Q: What does PET-MAD-S 1.6 (machine-learned potential) give for GeSiC2 [R3m, no. 160] (biaxially strained by +0.8% in the (0001) plane)?
A: The elastic strain energy is 2.020 meV atom⁻¹ and the mean in-plane stress (negative in compression) is 3.495 GPa.